First-principles data

When the (100) face of orthorhombic K$_{3}$H$_{2}$F (space group Immm) (9.7-Å-thick slab) is calculated with LDA (remark: doubtful: it includes the strain energy of another functional's geometry), the surface energy is 0.47 J/m^2. When the (100) face of tetragonal Sn$_{4}$CdSe$_{5}$ (space group I4/m) (4.7-Å-thick slab) is calculated with PET-MAD-S 1.6 (machine-learned potential), the surface energy is 0.33 J/m^2. When the (110) surface of Sc5PdNi4 (space group P4/mmm) (6.7 Å film) is calculated with r2SCAN+rVV10 (remark: doubtful: it includes the strain energy of another functional's geometry), the surface energy is 1.61 J/m^2. When the (10-11) face of rhombohedral Fe$_{6}$MgGe$_{4}$ (space group R-3m) (4.2-Å-thick slab) is calculated with MACE-MPA-0 (machine-learned potential), the surface energy is 1.27 J/m^2. We ran r2SCAN on the (100) face of monoclinic Y$_{6}$CSe$_{3}$S$_{2}$ (space group C2/m) (9.5-Å-thick slab) and found that its surface energy is 1.23 J/m^2. When the (010) face of orthorhombic WTiB$_{2}$ (space group Pmc2$_{1}$) (13.4-Å-thick slab) is calculated with r2SCAN, the surface energy is 4.14 J/m^2. We ran PBEsol on the (11-20) face of trigonal PdAs$_{2}$O$_{6}$ (space group P-31m) (9.8-Å-thick slab) and found that its surface energy is 0.94 J/m^2. We ran PBEsol on the (010) face of monoclinic BiSnCuTe$_{3}$ (space group P2$_{1}$/m) (4.2-Å-thick slab) and found that its surface energy is 0.25 J/m^2.